Calculated properties

[PET-OMat-S (machine-learned potential)] PdPtSi (P-62m): heat of formation = -0.72 eV atom⁻¹
[PBE] La-Co compound La2Co3 (Cmce, no. 64), uniaxial [100] strain of +2%: maximum first-shell bond length around cobalt = 2.446 Å, mean transverse strain ε_trans = -0.925 %
[GFN1-xTB (tight binding)] 15R-SiC (R3m), -1.5% biaxial strain in the (0001) plane: m_e* = 0.55 m_e [experiment: unstrained SiC (15R, R3m): electron mass = 1 m_e]
[PBEsol] Ru-Pt compound Ru5Pt (Pmmn, no. 59), (001)-plane biaxial strain: +0.75%: mean atomic volume = 13.7 Å³/atom
[LDA] ordered K0.5Rb0.5Au (Fm-3m, no. 225): mean atomic volume = 27.9 Å³/atom
[MACE-MPA-0 (machine-learned potential)] hcp Ag (P63/mmc): bulk modulus K = 80 GPa [experiment: Ag (fcc, Fm-3m): bulk modulus = 103 GPa (polycrystal)]
[LDA+SOC] zirconium iridium silicide (ZrIrSi2) (Pmc21, no. 26) (remark: doubtful: the average over energy may be far from the value at the Fermi level itself, and can even change the other way): electronic DOS in a window of about ±0.2 eV centered on the Fermi energy = 0.526 states/eV per atom
[PBE] gold gallium telluride (AuGaTe2) (I41/amd, no. 141): mean atomic volume = 24.9 Å³/atom
[PBEsol] ZnIn2Te4 (Fd-3m): density ρ = 6.252 g cm⁻³, mean nearest-neighbour (NN) spacing = 2.750 Å, length of lattice vector a = 11.96 Å, ⟨d_NN⟩ (Te site, 4-fold coordination) = 2.876 Å [experiment: ZnIn2Te4 (defect chalcopyrite, I-4): density = 5.83 g/cm³]
[LDA] Mg3S2Te (P3m1) (remark: without LO-TO splitting): ω_max(Γ) = 379 cm-1
[PBE] SrPb2TeO6 (Fm-3m): density ρ = 7.597 g cm⁻³, mean nearest-neighbour (NN) spacing = 2.202 Å, length of lattice vector a = 8.592 Å, ⟨d_NN⟩ (Sr site, 6-fold coordination) = 2.357 Å
[PBEsol] K2CuGaCl6 (Fm-3m): lowest zone-center optical phonon frequency (negative if imaginary) = -44.99 cm-1
[PBE+U] Li5FeSi2O8 (C2): mean atomic volume = 10.8 Å³/atom
[MACE-MPA-0 (machine-learned potential)] ordered Ta0.2Nb0.8N (Amm2, no. 38), (010)-plane biaxial strain: +0.8%: mean atomic volume = 11.0 Å³/atom
[PBEsol] ordered Sb2Se0.75Te0.25 (P3m1, no. 156), ε_biax = -3.6% in the (0001) plane, all other strains zero: elastic strain energy = 28.34 meV per atom, avg. in-plane stress (+ = tension) = -4.857 GPa
[PBE+D3(BJ)] magnesium tin oxide (MgSnO2) (P4mm, no. 99): heat of formation = -1.78 eV atom⁻¹